{"formula": "LiYNCl", "sg": "R3m", "case": "(11-20)-oriented surface, 7.0 Å film", "xc": "HSE06@PBE", "ionization potential (IP) [eV]": 4.39}
{"formula": "AlBN2", "sg": "P3m1", "case": "(11-20)-oriented surface, 5.7 Å film", "xc": "PBE", "surface energy per unit area [J/m2]": 0.63}
{"formula": "CoCu2", "sg": "C2/m", "case": "(110)-oriented surface, 4.7 Å film", "xc": "EAM (force field)", "surface energy per unit area [J/m2]": 1.98}
{"formula": "PtPdNi2Ge4", "sg": "Pm", "xc": "LDA", "DOS within ~0.4 eV of EF [states/eV per atom]": 0.302}
{"formula": "NbSnSe4", "sg": "P-3m1", "xc": "r²SCAN+D3(BJ)", "DOS within ~0.4 eV of EF [states/eV per atom]": 0.326}
{"formula": "Li3SbS3 (lithium thioantimonite)", "sg": "R-3", "case": "silicon atom occupying an antimony lattice site (SiSb), 1 in 4", "xc": "PBEsol", "substitutional energy [eV]": 0.44}
{"formula": "B2 HfRu", "sg": "Pm-3m", "xc": "vdW-DF-cx", "DOS within ~0.2 eV of EF [states/eV per atom]": 0.233, "mean Fermi speed [10⁵ m/s]": 7.148}
{"formula": "MgBe2As2", "sg": "P-3m1", "case": "(11-20)-oriented surface, 15.1 Å film", "xc": "LAK", "electron affinity [eV]": 3.51}
{"formula": "PdPtSi2", "sg": "Pmn21", "case": "(100)-oriented surface, 7.2 Å film", "xc": "PBE", "mean nearest-neighbour distance [angstrom]": 2.395, "separation of the film's two opposite outermost atomic planes [angstrom]": 5.312, "smallest interatomic separation [angstrom]": 2.359}
{"formula": "β-silicon carbide", "case": "(110)-oriented surface, 9.3 Å film, hydrogen-capped", "xc": "PBEsol", "ionization potential (IP) [eV]": 5.09}
{"formula": "GaAlSbAs", "sg": "R3m", "xc": "LDA", "calculated electronic band gap [eV]": 0.46}
{"formula": "Hf3C2N", "case": "(001) film, about 14 Å thick, with P for the outermost C", "xc": "optB88-vdW", "calculated electronic band gap [eV]": 0.00}